Simulation summary

According to DFT-r2SCAN, SrCaMnTiO6 (Pc) has a volume of 11 Å^3/atom.
According to r2SCAN+rVV10, As2O5Zr (P21/c, #14) has a volume of 14 Å^3/atom.
At the r2SCAN+rVV10 level, BiCu2Pd (Pmmn, #59) shows a volume of 16 Å^3/atom.
According to DFT-r2SCAN, Y2HfO5 (P-1) has a volume of 14 Å^3/atom.
At the r2SCAN+U level, CuFe8O16Zn3 (P-4m2, #115) shows a volume of 11 Å^3/atom.
At the DFT-r2SCAN level, ReC (P-6m2) shows a volume of 10 Å^3/atom.
At the DFT-r2SCAN level, CuOSi (P1, #1) shows a volume of 14 Å^3/atom.
At the DFT-r2SCAN level, N4NiWZr (P-1, #2) shows a volume of 12 Å^3/atom.
According to DFT-r2SCAN, AcScHfO5 (Pbam) has a volume of 14 Å^3/atom.
According to DFT-r2SCAN, Li2NbO6Ru (R3, #146) has a volume of 10 Å^3/atom.
At the DFT-r2SCAN level, CuGeTe2 (I-42d, #122) shows a volume of 29 Å^3/atom.
According to DFT-r2SCAN, Ag3Ge2 (P-6m2, #187) has a volume of 18 Å^3/atom.